{"formula": "Ca5B3O9F", "sg": "No. 8", "case": "migration of the F interstitial, ion charge: -1, path: the easiest", "xc": "r2SCAN on a learned potential's paths", "migration barrier [eV]": 0.05}